First-principles data

| Crystal | Symmetry | Case | Method | Remark | Result | measured |
|---|---|---|---|---|---|---|
| AgNb₁₄O₃₆ | Immm | - | r2SCAN | the magnetic order is undecided | maximum magnetic moment on an individual atom 0.33 Bohr magnetons; magnetization 0.02 T; Fermi-level spin polarization magnitude 27 %; lowest energy among non-FM spin configurations, referenced to FM -5 meV per magnetic atom | - |
| NpPd₈ | I4/mmm | (301)-oriented surface | r2SCAN | - | r2SCAN-calculated hydrogen adsorption energy ΔE_H -0.68 eV; r2SCAN-calculated oxygen adsorption energy ΔE_O 0.02 eV; difference in adsorption energies (H minus O) at the r²SCAN level -0.70 eV | - |
| CaCuPd | Pnma | (210)-oriented surface | r2SCAN | - | γ_surf 0.99 J m⁻² | - |
| BiKO₈W₂ | C2/c | - | HSE06 | - | calculated VBM–CBM gap 4.02 eV | - |
| Ca₂Ga₂O₅ | Ima2 | (211)-oriented surface | r2SCAN | - | γ_surf 1.39 J m⁻² | - |
| CuGaSTe | I2₁2₁2₁ | - | r2SCAN+rVV10 | - | crystal density 5.42 g/cm³; formation energy with respect to competing phases 65 meV atom⁻¹; E_coh 3.62 eV per atom | - |
| AgCuGaInTe₄ | I4̄ | - | the study of doping limits (r2SCAN+rVV10, against HSE06's band edges) | - | n-type pinning energy below the CBM 0.524 eV; p-type doping limit above the VBM -0.24 eV | - |
| Hf₃N₄Zr | Pm3̄m | - | r2SCAN | - | formation energy -1.92 eV per atom | - |
| Sr3(AsO4)2 | R-3m | - | r2SCAN | - | elastic shear modulus 44 GPa; Young's modulus (Y) 115 GPa | - |
| As₃Cd₂Ge₂P | C2 | (301̄)-oriented surface | r2SCAN | - | γ_surf 0.62 J m⁻² | - |
| MoVZr | Imma | (103)-oriented surface | r2SCAN | - | γ_surf 2.40 J m⁻² | - |
| Br₄Er₄Os | C2/c | (130)-oriented surface | r2SCAN | - | γ_surf 0.19 J m⁻² | - |
| InSnBi | Pnma | (101) surface | r2SCAN+rVV10 | - | workfunction 4.06 eV | - |
| SrMg6Zn3 | C2/m | - | r2SCAN+rVV10 | - | atomic volume 21.3 Å^3/atom | - |
| SiTeY₂ | R3̄m | - | r2SCAN | - | atomic volume 27.6 Å^3/atom | - |
| C₆H₁₂O₈·H₂O | P1̄ | - | r2SCAN+rVV10 | - | atomic volume 7.2 Å^3/atom | - |
| CsO₈ScW₂ | P3̄m1 | - | HSE06 | - | calculated VBM–CBM gap 5.78 eV | - |
| La₅RuTe₄ | C2/m | - | r2SCAN | - | net spin moment 0.00 μB/atom | - |
| L21 InNi₂Zr | - | - | r2SCAN+rVV10 | - | elastic shear modulus 61 GPa; Young's modulus (Y) 163 GPa | - |
| Ba₂La₂O₅ | Pnma | - | r2SCAN+rVV10 | - | elastic shear modulus 26 GPa; Young's modulus (Y) 69 GPa | - |
| Ca₂CdP₂ | Cmc2₁ | - | r2SCAN | - | net spin moment 0.00 μB/atom | - |
| LaNb(PO4)2(SO4) | Cc | (100) surface | r2SCAN+rVV10 | may be polar | γ_surf 0.84 J m⁻² | - |
| Cu₂Mn₃NiO₈ | R3̄m | - | r2SCAN | - | net spin moment 0.50 μB/atom | CuNi0.5Mn1.5O4 (alloy, spinel): saturation moment per atom 0.45 μB (4.2 K) |
| Cu₅GeSc₆ | Immm | - | r2SCAN | - | formation energy of the most stable exchange antisite pair -0.03 eV | - |
| Cu₅LaSn | Pnma | - | r2SCAN | - | crystal density 8.48 g/cm³; formation energy with respect to competing phases 30 meV atom⁻¹; E_coh 4.07 eV per atom; electronic density of states at the Fermi level N(EF) 0.28 per eV per atom | - |
| RhZr | Pnma | - | r2SCAN | - | elongation of the Wulff polyhedron 1.04; equilibrium morphology flatness 1.08; area fraction of the dominant facet family in the Wulff shape 23 %; weighted surface energy of the Wulff shape 1.887 J m⁻²; formation energy E_f of 5 nm NPs -0.603 eV per atom; ECS sphericity 0.95 | - |
| NiRu₂U | P4/mmm | - | r2SCAN | the magnetic order is undecided | maximum magnetic moment on an individual atom 0.34 Bohr magnetons; magnetization 0.10 T; Fermi-level spin polarization magnitude 22 % | - |
| BaMoO₆Si | Fddd | (113)-oriented surface | r2SCAN | - | γ_surf 0.63 J m⁻² | - |
| NaSCN | Pnma | - | derived from HSE06, and from the study of self-trapping (r2SCAN, with the carrier's self-interaction removed), with any spin-orbit correction | - | calculated Eg (incl. any SOC shift) − STH level depth 3.64 eV | - |
| AsCaLi | Pnma | - | r2SCAN+rVV10 | - | net spin moment 0.00 μB/atom | - |
| V2Mo2O11 | P21/m | (101) surface | r2SCAN+U | - | γ_surf 0.15 J m⁻² | - |
| Ni₅Rh₆ | P1̄ | - | r2SCAN | - | elongation of the Wulff polyhedron 1.009; equilibrium morphology flatness 1.01; weighted surface energy of the Wulff shape 2.13 J m⁻²; formation energy E_f of 5 nm NPs 0.253 eV per atom; ECS sphericity 0.91 | - |